DFT results

BaCu3InS4 [Ama2, orthorhombic], p-type transport by HSE06 + spin-orbit coupling -> maximum S²σ/τ at room temperature 15 ×10¹⁰ W/(m K² s), maximum S²σ/τ at 600 K 28 ×10¹⁰ W/(m K² s), maximum S²σ/τ at 900 K 34 ×10¹⁰ W/(m K² s)
Ba3Y2F12 [P4/mbm] by r²SCAN -> ν of the strongest IR band 186 cm^-1, integrated IR intensity (strongest peak) 839 km/mol, sum of infrared (IR) band intensities 4225 km/mol, frequency of the highest polar LO mode 470 cm^-1